Calculated properties

Q: What does r²SCAN give for the 119Sn Mössbauer resonance in Sr2Pt3Sn4Ge (P-4m2)?
A: The average isomer shift relative to CaSnO3 or SnO2 is 1.79 mm/s.

Task: estimate the r²SCAN result for the 119Sn Mössbauer resonance in AcNiSn2 (Cmcm).
Answer: average isomer shift relative to CaSnO3 or SnO2 1.86 mm/s

Q: What does r2SCAN+rVV10 give for the 119Sn Mössbauer spectrum of Sn5AsSe4 (I4/m)?
A: The average isomer shift relative to CaSnO3 or SnO2 is 3.39 mm/s.

Q: What does r²SCAN give for the 119Sn Mössbauer spectrum of Y3Ir2Sn4 (C2/m)?
A: The average isomer shift relative to CaSnO3 or SnO2 is 1.77 mm/s.

Q: What does r²SCAN give for the 119Sn Mössbauer spectrum of AgAuSn4 (I-4m2)?
A: The average isomer shift relative to CaSnO3 or SnO2 is 2.54 mm/s.

Task: estimate the r²SCAN result for the 119Sn Mössbauer spectrum of La4NiSn3 (Pmm2).
Answer: average isomer shift relative to CaSnO3 or SnO2 1.92 mm/s

Q: What does r²SCAN give for the 119Sn Mössbauer resonance in Ca7Co4Sn13 (P4/m)?
A: The average isomer shift relative to CaSnO3 or SnO2 is 2.04 mm/s.

Task: estimate the r²SCAN result for the 119Sn Mössbauer spectrum of LaAg8Sn3 (P3m1).
Answer: average isomer shift relative to CaSnO3 or SnO2 2.64 mm/s

Q: What does r²SCAN give for the 119Sn Mössbauer resonance in Sc6Fe2Sn (Immm)?
A: The average isomer shift relative to CaSnO3 or SnO2 is 1.72 mm/s.

Task: estimate the r²SCAN result for the 119Sn Mössbauer resonance in Ca2ZnSn2 (C2/m).
Answer: average isomer shift relative to CaSnO3 or SnO2 1.90 mm/s

Q: What does r²SCAN give for the 119Sn Mössbauer resonance in Ni3InSn5 (C2/m)?
A: The average isomer shift relative to CaSnO3 or SnO2 is 2.28 mm/s.

Task: estimate the r²SCAN result for the 119Sn Mössbauer resonance in MgNi2Sn2 (Pmmn).
Answer: average isomer shift relative to CaSnO3 or SnO2 1.67 mm/s

Q: What does r²SCAN give for the 119Sn Mössbauer resonance in SrAgSn4 (P2_1/m)?
A: The average isomer shift relative to CaSnO3 or SnO2 is 2.58 mm/s.